With r²SCAN, we obtain for Ru3Sn7 [Im-3m] (at 300 K) a frequency below which heat is carried (50%) of 41 cm-1 and a frequency below which heat is carried (90%) of 94 cm-1.
Calculations on GdBi4O8 [Cm] with r²SCAN (remark: has imaginary modes) yield a most imaginary phonon frequency of -505 cm-1.
With r2SCAN+rVV10, we obtain for Ba2Sb [I4/mmm] a mean phonon frequency (Ba) of 64 cm-1 and a mean phonon frequency (Sb) of 80 cm-1.
Calculations on AgFeP2O7 [P21/c] with r2SCAN+U yield a formation energy of -2.06 eV/atom.
Calculations on RbAuSe [Cmcm] with r2SCAN+rVV10 yield a highest phonon frequency of 243 cm-1 and a highest longitudinal phonon frequency at gamma of 243 cm-1.
As measured, CaSiO3 (P21/c) has a refractive index of 1.63 (wollastonite, monoclinic, at 589 nm, mean index, natural mineral) and a size of the birefringence of 0.015 (wollastonite, monoclinic, at 589 nm, mean value, natural mineral). With r²SCAN, we obtain for wollastonite-2M (calcium metasilicate) an electronic permittivity of 2.71, an ionic permittivity of 4.30, a refractive index of 1.65, a birefringence of 0.015, a reflectance below the gap of 0.060 and an electronic polarisability of 5.73 Å³ per formula unit.
Calculations on CaIrAsO6 [P-31c] with r²SCAN (remark: has imaginary modes) yield a most imaginary phonon frequency of -109 cm-1.
With r²SCAN, we obtain for Ga2GeO5 [Cmcm] (at 300 K) a lattice thermal conductivity within one 100 nm grain (a) of 3.2 W/(m K), a lattice thermal conductivity within one 100 nm grain (b) of 2.7 W/(m K) and a lattice thermal conductivity within one 100 nm grain (c) of 3.9 W/(m K).
With r²SCAN, we obtain for calcium thioaluminate [Cccm] (at 300 K) a frequency below which heat is carried (50%) of 84 cm-1 and a frequency below which heat is carried (90%) of 284 cm-1.
Calculations on mobile holes (h⁺) in Sr3P6O6N8 [P-3] with HSE06+SOC yield a Seebeck coefficient at 900 K (doping 1e+18 per cm³) of 701 μV/K, a Seebeck coefficient at 900 K (doping 1e+19 per cm³) of 503 μV/K, a Seebeck coefficient at 900 K (doping 1e+20 per cm³) of 304 μV/K and a Seebeck coefficient at 900 K (doping 1e+21 per cm³) of 109 μV/K.
With r2SCAN+SOC, we obtain for electrons in orthorhombic-I ZrO2 [Pbca] a Seebeck coefficient at 300 K (doping 1e+18 per cm³) of -595 μV/K, a Seebeck coefficient at 300 K (doping 1e+19 per cm³) of -398 μV/K, a Seebeck coefficient at 300 K (doping 1e+20 per cm³) of -210 μV/K and a Seebeck coefficient at 300 K (doping 1e+21 per cm³) of -85 μV/K.
With r2SCAN+rVV10, we obtain for AlPSe [C2/m] (at 600 K) a median speed (heat carriers along the best direction) of 2.5 km/s and a median lifetime (heat carriers along the best direction) of 5.9 ps.
With r²SCAN, we obtain for LaFe4Al8 [I4/mmm] a highest mode slope of 5.4 cm-1/GPa, a highest mode Gruneisen parameter of 1.65, a least Gruneisen parameter of modes from 50 cm-1 of 0.91 and a bulk modulus of 106 GPa.
Calculations on CB electrons in tantalum oxyphosphate [P4/n] with r2SCAN+SOC yield a Seebeck coefficient at 300 K (doping 1e+18 per cm³) of -650 μV/K, a Seebeck coefficient at 300 K (doping 1e+19 per cm³) of -452 μV/K, a Seebeck coefficient at 300 K (doping 1e+20 per cm³) of -265 μV/K and a Seebeck coefficient at 300 K (doping 1e+21 per cm³) of -126 μV/K.
Calculations on zinc-blende GaN [F-43m] with r²SCAN (remark: signs depend on the cell's orientation) yield a piezoelectric strain coefficient (d14) of 2.2 pC/N.
With r²SCAN, we obtain for AgMgInF6 [P42nm] an energy above hull of 39 meV/atom, a cohesive energy of 4.12 eV/atom and a density of 4.80 g/cm³.